First-principles data

Formula  System  Functional  Remark  Result
bare Ti(0001)  Si atom (in C3H7Si; bonded to 3 C, and to 4 Ti of the surface) of reacted SiMe3Cl (split into C3H7Si (on Ti), 2 × H (on Ti) and Cl (on Ti)), coverage 0.84 per nm²  r2SCAN ΔSCF on r2SCAN+rVV10 geometries  not checked against measurements; other products may be lower  core-level Si 2p3/2 binding-energy shift (relative to Si bonded to 3 C and Cl in gaseous SiMe3Cl, after adding the adsorbate-free surface's work function) -2.37 eV; initial-state part of the Si 2p3/2 shift (relative to Si bonded to 3 C and Cl in gaseous SiMe3Cl, after adding the adsorbate-free surface's work function) 0.61 eV; final-state (screening) part of the Si 2p3/2 shift (relative to Si bonded to 3 C and Cl in gaseous SiMe3Cl, after adding the adsorbate-free surface's work function) -2.98 eV
clean InP(110) surface  Si atom (in Cl3Si; bonded to 3 Cl, and to In of the surface) of the adsorbed product of the step Si2Cl6 → SiCl3* + SiCl3* (SiCl3 = trichlorosilyl), θ = 0.68 nm⁻²  PBEsol ΔSCF on r2SCAN+rVV10 geometries  not checked against measurements; the product may have lower forms  core-level Si 2p3/2 binding-energy shift (relative to Si bonded to 3 Cl and Si in gaseous Si2Cl6) -2.22 eV